First-principles data

Formula & Case & Theory & Remark & Dilute-gas permeability at 25 °C (log10 of the value in mol/(m s Pa), median of 5 cells) & Dilute-gas permeability at 200 °C (log10 of the value in mol/(m s Pa), median of 5 cells) & Dilute-gas permeability at 400 °C (log10 of the value in mol/(m s Pa), median of 5 cells) & Dilute-gas permeability at 900 °C (log10 of the value in mol/(m s Pa), median of 5 cells) \\
\hline
TiSi$_2$O$_6$ in non-crystalline form & one Ar atom & transition-state theory on r2SCAN on r2SCAN+rVV10 geometries & not checked against measurements; a learned potential made the glass; uncertain by an order of magnitude or more; a real film may be far more permeable & -41.0 & -31.1 & -26.1 & -21.0 \\